Computed values

Crystal; Space group; Theory; Density [g cm⁻³]; Decomposition energy ΔE_d (compound minus competing phases) [meV per atom]; Density of states at the Fermi level [per eV per atom]
hexagonal PrPd₂Ga₃; P6/mmm; PBEsol; 8.82; 17; 0.38